Relaxed structures from a DFT study of these cases:
- a 2-atom Bi cluster on bare TiC(100)
- a single Bi adatom on bare TiC(100)
- a 3-atom Bi cluster on bare TiC(100)
- a 4-atom Bi cluster on bare TiC(100)
- a 5-atom Bi cluster on bare TiC(100)
- a 6-atom Bi cluster on bare TiC(100)

They can include metastable forms and reference structures, such as a clean host or a free molecule. Learned potentials proposed many of the starting structures, and made any amorphous part.

A slab (Bi6C52Ti52), relaxed in PBEsol with the first 52 atoms held:
110
Lattice="11.0156 0 0 0 11.0156 0 0 0 25" pbc="T T F"
C 0 0 2
Ti 2.118 0.424 2
C 4.237 0.847 2
Ti 6.355 1.271 2
C 8.474 1.695 2
Ti 10.592 2.118 2
C 1.695 2.542 2
Ti 3.813 2.966 2
C 5.932 3.389 2
Ti 8.05 3.813 2
C 10.168 4.237 2
Ti 1.271 4.66 2
C 3.389 5.084 2
Ti 5.508 5.508 2
C 7.626 5.932 2
Ti 9.745 6.355 2
C 0.847 6.779 2
Ti 2.966 7.202 2
C 5.084 7.626 2
Ti 7.202 8.05 2
C 9.321 8.474 2
Ti 0.424 8.897 2
C 2.542 9.321 2
Ti 4.66 9.745 2
C 6.779 10.168 2
Ti 8.897 10.592 2
Ti 0 0 4.16
C 2.118 0.424 4.16
Ti 4.237 0.847 4.16
C 6.355 1.271 4.16
Ti 8.474 1.695 4.16
C 10.592 2.118 4.16
Ti 1.695 2.542 4.16
C 3.813 2.966 4.16
Ti 5.932 3.389 4.16
C 8.05 3.813 4.16
Ti 10.168 4.237 4.16
C 1.271 4.66 4.16
Ti 3.389 5.084 4.16
C 5.508 5.508 4.16
Ti 7.626 5.932 4.16
C 9.745 6.355 4.16
Ti 0.847 6.779 4.16
C 2.966 7.202 4.16
Ti 5.084 7.626 4.16
C 7.202 8.05 4.16
Ti 9.321 8.474 4.16
C 0.424 8.897 4.16
Ti 2.542 9.321 4.16
C 4.66 9.745 4.16
Ti 6.779 10.168 4.16
C 8.897 10.592 4.16
Ti 2.124 0.425 6.258
C 4.238 0.852 6.293
Ti 6.355 1.271 6.264
C 8.473 1.69 6.293
Ti 10.586 2.117 6.258
C 1.695 2.545 6.29
Ti 3.814 2.962 6.26
C 5.931 3.389 6.295
Ti 8.045 3.806 6.287
C 10.166 4.235 6.314
Ti 1.272 4.65 6.289
C 3.389 5.09 6.313
Ti 5.51 5.507 6.265
C 7.629 5.929 6.311
Ti 9.735 6.352 6.278
C 0.847 6.779 6.337
Ti 2.975 7.205 6.278
C 5.081 7.629 6.311
Ti 7.2 8.05 6.265
C 9.321 8.468 6.313
Ti 0.423 8.908 6.289
C 2.544 9.322 6.314
Ti 4.665 9.751 6.287
C 6.779 10.168 6.295
Ti 8.897 10.596 6.26
C 0 11.013 6.29
Ti -0.001 0.041 8.34
Ti 1.695 2.501 8.34
C 2.117 0.46 8.438
Ti 4.231 0.886 8.352
Ti 8.479 1.656 8.352
C 10.593 2.082 8.438
Ti 5.898 3.378 8.351
C 8.042 3.802 8.404
Ti 10.164 4.176 8.383
C 1.273 4.646 8.433
Ti 3.427 5.055 8.36
Ti 7.584 5.939 8.372
Ti 0.847 6.779 8.383
Ti 5.127 7.618 8.372
Ti 9.283 8.503 8.36
C 0.421 8.912 8.434
Ti 2.547 9.382 8.383
C 4.669 9.756 8.405
Ti 6.812 10.18 8.351
C 6.355 1.271 8.475
C 3.825 2.96 8.453
C 5.498 5.511 8.464
C 9.741 6.344 8.495
C 2.969 7.213 8.494
C 7.213 8.047 8.464
C 8.885 10.598 8.453
Bi 7.901 3.648 10.638
Bi 4.81 9.91 10.638
Bi 1.311 4.401 10.682
Bi 0.384 9.157 10.683
Bi 9.668 6.284 10.765
Bi 3.043 7.274 10.765

A slab (Bi6C52Ti52), relaxed in RPBE with the first 52 atoms held:
110
Lattice="11.0156 0 0 0 11.0156 0 0 0 25" pbc="T T F"
C 0 0 2
Ti 2.118 0.424 2
C 4.237 0.847 2
Ti 6.355 1.271 2
C 8.474 1.695 2
Ti 10.592 2.118 2
C 1.695 2.542 2
Ti 3.813 2.966 2
C 5.932 3.389 2
Ti 8.05 3.813 2
C 10.168 4.237 2
Ti 1.271 4.66 2
C 3.389 5.084 2
Ti 5.508 5.508 2
C 7.626 5.932 2
Ti 9.745 6.355 2
C 0.847 6.779 2
Ti 2.966 7.202 2
C 5.084 7.626 2
Ti 7.202 8.05 2
C 9.321 8.474 2
Ti 0.424 8.897 2
C 2.542 9.321 2
Ti 4.66 9.745 2
C 6.779 10.168 2
Ti 8.897 10.592 2
Ti 0 0 4.16
C 2.118 0.424 4.16
Ti 4.237 0.847 4.16
C 6.355 1.271 4.16
Ti 8.474 1.695 4.16
C 10.592 2.118 4.16
Ti 1.695 2.542 4.16
C 3.813 2.966 4.16
Ti 5.932 3.389 4.16
C 8.05 3.813 4.16
Ti 10.168 4.237 4.16
C 1.271 4.66 4.16
Ti 3.389 5.084 4.16
C 5.508 5.508 4.16
Ti 7.626 5.932 4.16
C 9.745 6.355 4.16
Ti 0.847 6.779 4.16
C 2.966 7.202 4.16
Ti 5.084 7.626 4.16
C 7.202 8.05 4.16
Ti 9.321 8.474 4.16
C 0.424 8.897 4.16
Ti 2.542 9.321 4.16
C 4.66 9.745 4.16
Ti 6.779 10.168 4.16
C 8.897 10.592 4.16
Ti 2.121 0.432 6.321
Ti 6.354 1.275 6.309
Ti 10.593 2.122 6.328
Ti 3.82 2.972 6.308
C 5.929 3.392 6.341
Ti 8.045 3.818 6.307
C 10.169 4.235 6.347
Ti 1.276 4.658 6.302
C 3.393 5.087 6.335
Ti 5.509 5.506 6.31
Ti 9.739 6.357 6.314
C 0.848 6.781 6.341
Ti 2.966 7.193 6.297
C 5.087 7.624 6.343
Ti 7.203 8.043 6.334
Ti 0.42 8.889 6.33
Ti 4.663 9.747 6.307
Ti 8.888 10.586 6.33
C 4.234 0.852 6.353
C 8.475 1.693 6.366
C 1.693 2.541 6.364
C 7.626 5.934 6.355
C 9.321 8.476 6.403
C 2.537 9.329 6.354
C 6.786 10.165 6.37
C 11.01 11.013 6.413
Ti 4.271 0.871 8.438
Ti 8.434 1.743 8.432
Ti 5.926 3.401 8.436
Ti 10.166 4.276 8.427
Ti 3.399 5.087 8.431
Ti 0.862 6.726 8.42
Ti 5.039 7.615 8.415
Ti 2.589 9.302 8.412
Ti 1.732 2.602 8.452
C 1.288 4.67 8.549
Ti 7.622 5.894 8.461
Ti 9.327 8.42 8.519
C 4.653 9.746 8.549
Ti 6.725 10.173 8.472
Ti 11.005 11.013 8.516
C 2.123 0.422 8.607
C 6.34 1.291 8.577
C 10.591 2.134 8.59
C 3.823 2.987 8.572
C 8.042 3.824 8.565
C 5.496 5.502 8.573
C 9.754 6.332 8.564
C 2.979 7.199 8.564
C 7.199 8.04 8.6
C 0.432 8.88 8.646
C 8.879 10.593 8.719
Bi 2.213 0.456 10.901
Bi 10.652 2.296 10.898
Bi 6.921 7.728 10.91
Bi 0.979 8.327 10.901
Bi 8.211 10.984 11.013
Bi 9.41 8.619 12.484

A slab (Bi6C52Ti52), relaxed in PBEsol with the first 52 atoms held:
110
Lattice="11.0156 0 0 0 11.0156 0 0 0 25" pbc="T T F"
C 0 0 2
Ti 2.118 0.424 2
C 4.237 0.847 2
Ti 6.355 1.271 2
C 8.474 1.695 2
Ti 10.592 2.118 2
C 1.695 2.542 2
Ti 3.813 2.966 2
C 5.932 3.389 2
Ti 8.05 3.813 2
C 10.168 4.237 2
Ti 1.271 4.66 2
C 3.389 5.084 2
Ti 5.508 5.508 2
C 7.626 5.932 2
Ti 9.745 6.355 2
C 0.847 6.779 2
Ti 2.966 7.202 2
C 5.084 7.626 2
Ti 7.202 8.05 2
C 9.321 8.474 2
Ti 0.424 8.897 2
C 2.542 9.321 2
Ti 4.66 9.745 2
C 6.779 10.168 2
Ti 8.897 10.592 2
Ti 0 0 4.16
C 2.118 0.424 4.16
Ti 4.237 0.847 4.16
C 6.355 1.271 4.16
Ti 8.474 1.695 4.16
C 10.592 2.118 4.16
Ti 1.695 2.542 4.16
C 3.813 2.966 4.16
Ti 5.932 3.389 4.16
C 8.05 3.813 4.16
Ti 10.168 4.237 4.16
C 1.271 4.66 4.16
Ti 3.389 5.084 4.16
C 5.508 5.508 4.16
Ti 7.626 5.932 4.16
C 9.745 6.355 4.16
Ti 0.847 6.779 4.16
C 2.966 7.202 4.16
Ti 5.084 7.626 4.16
C 7.202 8.05 4.16
Ti 9.321 8.474 4.16
C 0.424 8.897 4.16
Ti 2.542 9.321 4.16
C 4.66 9.745 4.16
Ti 6.779 10.168 4.16
C 8.897 10.592 4.16
Ti 2.123 0.432 6.277
C 4.236 0.853 6.299
Ti 6.352 1.276 6.263
C 8.473 1.695 6.306
Ti 10.593 2.124 6.281
C 1.695 2.543 6.306
Ti 3.821 2.973 6.264
C 5.929 3.392 6.29
Ti 8.045 3.82 6.261
C 10.169 4.236 6.295
Ti 1.278 4.657 6.256
C 3.394 5.087 6.286
Ti 5.508 5.506 6.266
C 7.626 5.932 6.301
Ti 9.739 6.356 6.267
C 0.849 6.778 6.287
Ti 2.966 7.191 6.254
C 5.085 7.623 6.29
Ti 7.203 8.041 6.289
C 9.321 8.473 6.342
Ti 0.421 8.886 6.288
C 2.539 9.327 6.297
Ti 4.662 9.747 6.259
C 6.783 10.166 6.311
Ti 8.887 10.587 6.29
C 11.01 11.014 6.344
Ti 4.271 0.871 8.347
Ti 8.435 1.746 8.332
Ti 5.927 3.4 8.346
Ti 10.167 4.275 8.337
Ti 3.399 5.087 8.342
Ti 0.862 6.721 8.326
Ti 5.037 7.615 8.325
Ti 2.59 9.303 8.317
Ti 1.733 2.6 8.354
C 1.288 4.668 8.449
Ti 7.624 5.894 8.364
Ti 9.329 8.42 8.418
C 4.652 9.746 8.449
Ti 6.721 10.173 8.367
Ti 11.008 11.014 8.405
C 2.121 0.421 8.468
C 6.34 1.291 8.47
C 10.591 2.132 8.456
C 3.823 2.986 8.467
C 8.043 3.825 8.461
C 5.497 5.502 8.469
C 9.754 6.331 8.464
C 2.979 7.199 8.461
C 7.202 8.044 8.463
C 0.431 8.883 8.505
C 8.881 10.591 8.568
Bi 2.188 0.45 10.714
Bi 10.647 2.264 10.711
Bi 6.925 7.762 10.713
Bi 0.968 8.348 10.706
Bi 8.237 10.988 10.805
Bi 9.413 8.626 12.186
